Computed values

crystal; system; theory; remark; isotropic ²⁹Si hyperfine parameter A_iso [MHz]; b(²⁹Si) (A∥ = a + 2b) [MHz]
3C-SiC; Fe-for-Si substitution, 3C polytype, charge -1, spin 5/2, about Td symmetry, nucleus: Si with 4 C at 1.85 to 1.89 Å, 3.08 Å from the atom with the most spin, mean of 12 alike; r2SCAN on HSE06 geometries; the isotropic part lacks core polarization; -4.50; -0.57